Calculated properties

Within DFT (r2SCAN), Sr3Ca in Pm-3m is found to have a magnetic moment of 0.19 μB per atom.
SrPb3O6 in R3 was studied in DFT (r2SCAN), where its magnetic moment equals 0.00 μB per atom.
Within vdW-DF3-opt2, ZrO$_{2}$ (zirconium(IV) oxide) in No. 60 is found to have a magnetic moment of 0.00 μB per atom.
CaO$_{8}$Zn$_{7}$ in No. 156 was studied in DFT (r2SCAN), where its magnetic moment equals 0.00 μB per atom.
Within DFT (r2SCAN), Cr2SeS in C2 is found to have a magnetic moment of 0.00 μB per atom.
URh2B2C in I4/mmm was studied in DFT (r2SCAN) (remark: the magnetic order is undecided), where its magnetic moment equals 0.00 μB per atom.
H$_{4}$InRb in No. 88 was studied in DFT-PBEsol, where its magnetic moment equals 0.00 μB per atom.
Within r²SCAN+rVV10, Rb2Ga12Se13 in P-6 is found to have a magnetic moment of 0.00 μB per atom.